transition-state theory on r2SCAN+rVV10 gives the reaction Si-CH3 + H2O → Si-OH + CH4 of one molecule with one Si-CH3 bond in organosilicate glass (SiCOH) with two methyl groups to three Si (modelled as Si27C18O45H54) (at one 1.83 Å bond picked as typical, with the attacked Si bonded to 3 O and 1 C, and the leaving C to 3 H and 1 Si at angles of 108°, 111° and 113° to the bond) (remark: not checked against measurements; the glass is a bond-switching model; no tunnelling or back reaction) a log10 of the prefactor in s⁻¹ (including the zero-point term, 900 °C) of 12.2. transition-state theory on r2SCAN+rVV10 predicts that the reaction Si-CH3 + HF → Si-F + CH4 of one molecule with one Si-CH3 bond in hydrogenated amorphous silicon carbonitride (SiCN:H) with 39% H (modelled as Si36N22C28H54) (at one 1.86 Å bond picked for a low transition state, with the attacked Si bonded to 2 N and 2 C, and the leaving C to 3 H and 1 Si at angles of 110°, 111° and 112° to the bond) (remark: not checked against measurements; the glass is a bond-switching model; no tunnelling or back reaction) has a log10 of the prefactor in s⁻¹ (including the zero-point term, 25 °C) of 13.3, a log10 of the rate constant in s⁻¹ (once the molecule is beside the bond, 400 °C) of 2.2, a log10 of the rate per bond in s⁻¹ (in equilibrium with the gas at 1 bar, 400 °C) of -2.4, a log10 of the prefactor in s⁻¹ (including the zero-point term, 400 °C) of 12.7, a log10 of the rate constant in s⁻¹ (once the molecule is beside the bond, 900 °C) of 6.4 and a log10 of the rate per bond in s⁻¹ (in equilibrium with the gas at 1 bar, 900 °C) of 1.1. transition-state theory on r2SCAN+rVV10 gives the reaction Si-H + H2 → Si-H + H2 of one molecule with one Si-H bond in hydrogenated a-SiC containing 42 atom % H (Si40C44H60 supercell) (for one representative 1.48 Å bond, attacked Si with Si–H 1.48 Å and Si–C 1.84, 1.88 and 1.95 Å, leaving H bonded to 1 Si) (remark: not checked against measurements; the glass is a bond-switching model; other bonds change too; no tunnelling or back reaction) a log10 of the prefactor in s⁻¹ (including the zero-point term, 900 °C) of 10.7.